Simulation summary

[HSE06 on r2SCAN geometries] amorphous In-Ga-Zn oxide (In:Ga:Zn = 2:1:3), 36 Zn atoms, defect-free, quenched sample 7 (remark: such values missed their lab check; a learned potential made the glass): mean abs(C_Q) of Zn-67 over all sites = 22.6 MHz, ⟨abs(C_Q)⟩ of ⁶⁷Zn over the 30 sites with 4 Zn–O bonds each = 22.7 MHz, ⟨abs(C_Q)⟩ of ⁶⁷Zn over the 5 sites with 5 Zn–O bonds each = 16.5 MHz
[r2SCAN] amorphous Ga-Zn oxide (Ga:Zn = 1:1), 36 Zn atoms, defect-free, quenched sample 6 (remark: such values missed their lab check; a learned potential made the glass): mean abs(C_Q) of Zn-67 over all sites = 20.9 MHz, ⟨abs(C_Q)⟩ of ⁶⁷Zn over the 32 sites with 4 Zn–O bonds each = 20.6 MHz, ⟨abs(C_Q)⟩ of ⁶⁷Zn over the 3 sites with 5 Zn–O bonds each = 16.4 MHz